We ran HSE06 ΔSCF on r2SCAN+rVV10 geometries on an O atom (in C6H20Hf2N3O3; bonded to 2 Hf) of the adsorbed product of the step Hf-O-H* + Hf(NMe2)4 → Hf-O-Hf(NMe2)3* + HNMe2 (earlier: HfCl4 binds at O-H and loses Cl as HCl, then H2O replaces the grafted group's Cl with OH, releasing HCl (three times)) on α-cristobalite SiO2(101) with 4.9 single silanols per nm² (coverage 0.61 per nm²) (remark: its lab check passed, but had no case like this; the product may have lower forms) and found that its O 1s core-electron binding energy (CEBE) from the adsorbate-free substrate's vacuum level on a scale anchored to one measured line is 535.51 eV and its O 1s binding energy shift relative to the substrate peak is -2.44 eV.